At the ωB97M-V/C-PCM//B3LYP-D4 with no outer waters level, the aqueous ligand exchange [V(H2O)6]³⁺ + C6H4O2²⁻ → [V(C6H4O2)(H2O)4]⁺ + 2 H2O (ligand, in any protonation state: catecholate) (remark: the same calculation in ωB97M-V/SMD missed its lab check) shows a log10 of the binding constant at 25 °C of 62.6.

At the HISS level, a dangling bond of N3≡Ga• type near the SiO2 interface with both polar faces of GaN (0.7 Å into the GaN from interface 1, the Ga face, (0001), of GaN against SiO2, total charge 0, reaction: among the atoms of Ga-F + H2O, a step that breaks Ga-O, Ga-F and O-H and forms Ga-O, Ga-O and F-H) (remark: one path at one site in one model; an end point may not be fully relaxed; may include a change elsewhere in the stack; not checked against measurements) shows an energy of the initial state relative to the neutral passivated site alone and H2O in the gas of -1.48 eV and an energy of the final state relative to the neutral passivated site alone and H2O in the gas of 0.08 eV.

According to PBE0-D3(BJ)/SMD//B3LYP-D4, the splitting of Si(CH3)2(NH2)-NHSiH3 (model cluster for SiCN) at its Si–N bond by the HF2⁻ anion together with the NH4⁺ cation in aqueous medium (associative route in 1 M pre-associated etchant with 3 extra explicit solvent waters) (remark: this method missed its lab check; the change with temperature is unreliable; probably overstates the barrier, as another protonated group would leave first; ωB97M-V's Si-N barriers are far below those from measured etch rates) has a log10 of the Eyring rate per bond in s⁻¹ (80 °C, 1 mol/L of preassociated etchant) of 6.9.

At the rev-vdW-DF2 on r2SCAN+rVV10 geometries level, the reaction Hf-O + H2 → Hf-H + H-O of one molecule with one Hf-O bond in amorphous Hf2Si2O5N2 network (at one representative 2.11 Å Hf–O bond, attacked Hf coordinated by 4 O and 2 N, leaving O by 1 Si and 2 Hf at 97° and 100° to that bond) (remark: the same calculation in r2SCAN+rVV10 missed its lab check on reaction energies; a learned potential made the glass; other bonds change too; the search is unsure in glasses with a metal; the search may have missed a lower form) shows a reaction energy (from the free gas and the empty glass, negative if favourable) of 2.23 eV.

According to DD-PBE0 on HSE06 geometries, Be on Al's site in wurtzite AlN (space group P63mc) (charge 0, spin 1/2, about C3v symmetry, nucleus: Al with 4 N at 1.89 to 1.90 Å, 2.83 Å from the atom with the most spin) (remark: the isotropic part lacks core polarization) has an isotropic ²⁷Al hyperfine coupling a of 6.26 MHz and an axial ²⁷Al hyperfine coupling b (A∥ = a + 2b) of 0.39 MHz.

According to harmonic transition-state theory on RPBE//rev-vdW-DF2, the reaction Ru(tmm)(CO)2* → Ru(CO)2* + tmm* on Ru(0001) (tmm: trimethylenemethane) (remark: a ligand is bound by another atom than usual; the saddle has no imaginary mode on a rigid slab) has a log10 of the backward rate constant in s⁻¹ (300 °C, per site at unit coverages) of 5.1.

At the r2SCAN+rVV10 level, the reaction La-O + NH3 → La-NH2 + H-O of one molecule with one La-O bond in amorphous La2Hf2O7 network (site: one bond selected for low TS energy, length: 2.43 Å, attacked La neighbours: 5 O, leaving O neighbours: 1 Hf + 2 La, angles to the bond at O: 118°, 129°) (remark: a learned potential made the glass; other bonds change too) shows a zero-point correction to the energy of the molecule beside the bond before it reacts (relative to the free gas and the empty glass) of 0.12 eV.

According to r2SCAN on r2SCAN+rVV10 geometries, a W atom (in Cl3W; bonded to 3 Cl, and to 3 O of the surface) of the adsorbed product of the step O-H* + O-WCl4* → (O)2WCl3* + HCl (earlier: WCl5 binds at O-H and loses Cl as HCl) on hydroxyl-terminated α-Al2O3(0001) at a bridging OH coverage of 15.3 nm⁻² (adsorbed at an areal density of 0.73/nm²) (remark: the product may have lower forms; less sure, as electrons probably drifted into a level that the hole pulls down) has a Bader charge of W (with the core hole, counting its charge) of 2.34 e, a local spin moment of W (with the core hole) of 0.76 μB and an adsorbate's gain of Bader electrons with the core hole (which overstates the charge transfer) of 0.64.

At the r2SCAN on r2SCAN+rVV10 geometries level, a surface Ge atom (bonded to 3 Ge, and to Cl of the adsorbate; 0.5 Å below the adsorbate-free surface's top heavy atom; one of 2 alike) beside the adsorbed product of the step MoO2Cl* → MoO2* + Cl* (earlier: MoO2Cl2 dissociates at its bond to Cl) on clean Ge(100)-p(2×2) surface with asymmetric dimers (adsorbed at an areal density of 0.78/nm²) (remark: the product may have lower forms) shows a Bader charge of Ge (ground state) of 0.45 e, a Bader charge of Ge (with the core hole, counting its charge) of 0.20 e and a range of the initial-state Ge 3d5/2 shifts over the like atoms (highest less lowest) of 0.12 eV.

According to RPBE//rev-vdW-DF2, TiI4 adsorbed on the C2H5-precovered Al-terminated Al3Ti(110) surface (5.7 C2H5/nm²) (A = 1.4 nm²) (remark: the same calculation in rev-vdW-DF2 missed its lab check on clean surfaces; it binds differently on the clean surface) has a change in adsorption energy from the clean surface (positive if weaker) of 1.35 eV.

According to r2SCAN, a self-supporting film (orientation (101), thickness 1.13 nm) of W2N (space group I41/amd) (18 atomic layers thick, W termination on both surfaces, each cut 0.94 Å above the underlying N/W plane) (remark: this method missed its lab check on elements' work functions; magnetic here, unlike the bulk, perhaps spuriously) has a work function of 4.55 eV.

According to G0W0@ωB97X-D3(BJ)//ωB97X-D3(BJ), gaseous NiI(NH2) (name: amidoiodonickel) (remark: not checked against measurements) has a binding energy of occupied level 13 (counted from the highest, with levels of like energy grouped) of 12.9 eV, a binding energy of occupied level 14 (counted from the highest, with levels of like energy grouped) of 13.4 eV, a binding energy of occupied level 15 (counted from the highest, with levels of like energy grouped) of 13.9 eV, a binding energy of occupied level 16 (counted from the highest, with levels of like energy grouped) of 14.7 eV, a binding energy of occupied level 17 (counted from the highest, with levels of like energy grouped) of 15.6 eV and a binding energy of occupied level 18 (counted from the highest, with levels of like energy grouped) of 16.9 eV.

At the r2SCAN level, Be-segregated Cu(111)/Ru(0001) coincidence interface (substitution at the most compressed Cu site, one solute atom every 0.72 nm², surface cells coinciding 13:12, rotation angle 16.1°, Ru strained -2.7%/-2.7%) (remark: not checked against measurements; an idealized interface, with no sites tried inside the Ru) shows a segregation energy from a substitutional site in bulk Cu (negative if bound) of -0.03 eV.

According to RPBE on r2SCAN geometries, Ir diffusing by the vacancy mechanism in Mo3Si (space group Pm-3n) (substitutional on the Mo site, paired with a Mo vacancy, chemical potentials limited by the elemental phases or spontaneous vacancy formation, competing compounds neglected) (remark: the same calculation in r2SCAN missed its lab check; an upper bound; diffusion in real samples may be far faster) has an activation energy of diffusion with equilibrium vacancies (Mo-rich) of 3.98 eV and an activation energy of diffusion with equilibrium vacancies (Si-rich) of 3.57 eV.

According to r2SCAN on HSE06 geometries, the O–H complex (O_P–H_i) in zinc-blende GaP (space group F-43m) (charge +1, spin 1/2, about Cs symmetry, nucleus: P with 4 Ga at 2.35 to 2.36 Å, 5.82 Å from the atom with the most spin, mean of 2 alike) (remark: this charge is never the stable one; the isotropic part lacks core polarization) has an isotropic ³¹P hyperfine coupling a of 40.5 MHz and an axial ³¹P hyperfine coupling b (A∥ = a + 2b) of 5.94 MHz.

At the r2SCAN level, a self-supporting film (orientation (111), thickness 3.08 nm) of Rh (space group Fm-3m) (14-atomic-layer slab, ordered H adsorption on the top side at a coverage of 8 × 10¹⁴ atoms/cm²) (remark: magnetic here, unlike the bulk, perhaps spuriously) shows a height of H above the film's highest atom of 0.95 Å and a shortest distance from adsorbed H to Rh of 1.82 Å.